Computed values

Sn4 Ti6 Y1 (10-11) [R-3m, rhombohedral], film thickness 14.5 Å by HSE03 (remark: doubtful: it includes the strain energy of another functional's geometry) -> surface formation energy 1.7 J m-2